Ru(CO)4 on the (0001) surface of ruthenium precovered with 7.9 CO species per nm², lateral cell area: 1.02 nm² by r²SCAN+rVV10//rev-vdW-DF2 (remark: the same calculation in rev-vdW-DF2 missed its lab check on clean surfaces; a ligand is bound by another atom than usual; an adsorbed state may be short-lived; it may split as it lands) -> change in adsorbate binding energy from the clean surface (positive = weakened, negative = strengthened) 0.90 eV